{"compound": "clean (2 × 1) Si(001) surface", "system": "band of the Ge-H stretch of GeH bonded to three Si (one mode per cell) at the reacting site after the step SiH2Cl2(g) → SiHCl2* + H* (at neighbouring atoms of two dimers in one row (bare Ge and bare Ge)), simulation cell of 2.4 nm²", "method": "DFT-PBEsol", "remark": "not checked against measurements; the product may have lower forms; rough, from few k-points", "sum of the two in-plane components of the infrared intensity per cell [km/mol]": 50}
{"compound": "a-SiO2 (4.1 OH/nm²)", "system": "band of the antisymmetric C-H stretch of CH2 bonded to C and Si (mixed with the antisymmetric C-H stretch of CH2 bonded to two C; one mode per cell) at the reacting site after the step O-H* + Si(nPr)Cl3 → O-Si(nPr)Cl2* + HCl, simulation cell of 1.5 nm²", "method": "rev-vdW-DF2", "remark": "not checked against measurements; one small patch, and a learned potential made the glass; the product may have lower forms", "infrared intensity per cell for polarization perpendicular to the surface [km/mol]": 5.3}